TiNbRu2 [Fm-3m]
functional: PBE
lowest zone-centre optic mode frequency (negative when imaginary): 169.4 1/cm

monoclinic InTaCl8 [P2, No. 3]
functional: PBE+D3(BJ)
lowest zone-centre optic mode frequency (negative when imaginary): 43.68 1/cm

cubic Ag2HgSn [F-43m, No. 216]
functional: PBEsol
lowest zone-centre optic mode frequency (negative when imaginary): 66.51 1/cm

Pb3S2Se [I4/mmm]
functional: LDA
lowest zone-centre optic mode frequency (negative when imaginary): -37.10 1/cm

cubic BaSrZrPbO6 [F-43m, No. 216]
functional: SevenNet-l3i5 (machine-learned potential)
lowest zone-centre optic mode frequency (negative when imaginary): -148.0 1/cm

rhombohedral ordered Zn0.5Hg0.5Se0.5Te0.5 [R3m, No. 160]
functional: PBE
lowest zone-centre optic mode frequency (negative when imaginary): 27.40 1/cm

trigonal Ga3NP2 [P3m1, No. 156]
functional: PBE
lowest zone-centre optic mode frequency (negative when imaginary): 71.47 1/cm

rhombohedral FeCoNi6 [R-3m, No. 166]
functional: SevenNet-l3i5 (machine-learned potential)
lowest zone-centre optic mode frequency (negative when imaginary): 94.19 1/cm

monoclinic Nb2PtNiSi2 [P21/m, No. 11]
functional: MACE-MPA-0 (machine-learned potential)
lowest zone-centre optic mode frequency (negative when imaginary): 95.39 1/cm

rhombohedral Mg2AsBr [R3m, No. 160], P = 2 GPa
functional: PET-OMat-S (machine-learned potential)
lowest zone-centre optic mode frequency (negative when imaginary): 40.78 1/cm

tetragonal TaAs [I41md, No. 109], biaxial ε∥ = +1.6%, (001) plane
functional: PBEsol
lowest zone-centre optic mode frequency (negative when imaginary): 122.2 1/cm

Li2AgIn [Fm-3m]
functional: rVV10
lowest zone-centre optic mode frequency (negative when imaginary): 81.50 1/cm

orthorhombic TiO2 [Pnma, No. 62], shear strain of +1.5% between the [100] and [001] directions
functional: PET-OMat-S (machine-learned potential)
lowest zone-centre optic mode frequency (negative when imaginary): 24.30 1/cm

rhombohedral Sn5Si9 [R3m, No. 160]
functional: PET-OMAD-S (machine-learned potential)
lowest zone-centre optic mode frequency (negative when imaginary): 29.01 1/cm

orthorhombic ordered AlP0.5As0.25Sb0.25 [Pmm2, No. 25], under uniaxial strain of -1.5% in the [001] direction
functional: PBEsol
lowest zone-centre optic mode frequency (negative when imaginary): 67.91 1/cm

GeAsSe, 2D form, in-plane uniaxial ε = +2%, ⊥ shortest lattice translation
functional: PBE
lowest zone-centre optic mode frequency (negative when imaginary): 28.50 1/cm

rhombohedral CoNi2Cu [R3m, No. 160]
functional: MACE-MPA-0 (machine-learned potential)
lowest zone-centre optic mode frequency (negative when imaginary): 91.59 1/cm

rhombohedral ordered CdSe0.5Te0.5 [R3m, No. 160], biaxial ε∥ = +2%, (0001) plane
functional: PBE
lowest zone-centre optic mode frequency (negative when imaginary): 32.02 1/cm

ZnPbSeTe [P3m1]
functional: r2SCAN
lowest zone-centre optic mode frequency (negative when imaginary): 22.01 1/cm

hcp Ag [P63/mmc]
functional: RPBE
lowest zone-centre optic mode frequency (negative when imaginary): 58.68 1/cm

cubic NbRu2Ag [Fm-3m, No. 225]
functional: LDA
lowest zone-centre optic mode frequency (negative when imaginary): 157.1 1/cm

C15 MgCu2, P = 10 GPa
functional: SevenNet-l3i5 (machine-learned potential)
lowest zone-centre optic mode frequency (negative when imaginary): 83.16 1/cm

rhombohedral Fe2Co3Ni3 [R-3m, No. 166]
functional: EAM (force field)
lowest zone-centre optic mode frequency (negative when imaginary): 114.0 1/cm

W2Mo [P-3m1]
functional: PBE
lowest zone-centre optic mode frequency (negative when imaginary): 158.0 1/cm